Simulation summary

Mn3Pd7 (C2/m), (100) surface by r2SCAN => surface formation energy 1.70 J/m²
CuInGeSe4 (I-4) by r2SCAN => r2SCAN high-frequency relative permittivity 8.36
Sn4SbSe7 (#8) by PBEsol => atomic volume 26.2 Å³ per atom
S4N2 (P42nm) by r2SCAN => K_0 8 GPa
YPt5Al2 (#139) by r2SCAN => total magnetic moment per atom 0.00 μ_B/atom
BaCu2Ga (#166) by r2SCAN => crystal density 6.18 g/cm³, formation energy ΔE_cp relative to the most competing phases 4 meV/atom, cohesion energy 3.42 eV/atom, N(E_F) 0.45 per eV per atom
BaPtBi (P-6m2) by PBEsol => crystal density 9.92 g/cm³, formation energy ΔE_cp relative to the most competing phases 26 meV/atom, N(E_F) 0.68 per eV per atom
K2MgS2 (Ibam) by r2SCAN => K_0 27 GPa